Calculated properties

formula, space group, method, result
Cs4RbCuO2Se, P4/mmm, r2SCAN+rVV10, energy above the ground-state hull 20 meV per atom; cohesive energy of the solid 3.05 eV/atom; density 4.27 g/cc
monoclinic RbCr(C2O4)2·2H2O, "C2/m, No. 12", r2SCAN+U, band-gap shift per unit pressure -37.3 meV/GPa; computed volumetric deformation potential of the energy gap 0.69 eV; computed aV (lowest direct gap) -1.19 eV; d ln M/d ln V 0.02; bulk modulus (K) 18.5 GPa
tetragonal Au4TaTi, "P4/mmm, No. 123", r2SCAN, computed E_gap with SO coupling 0.00 eV
NaMg4Os2H13, P63/mmc, r2SCAN, computed minimum direct energy gap 3.68 eV; computed E_gap with SO coupling 3.54 eV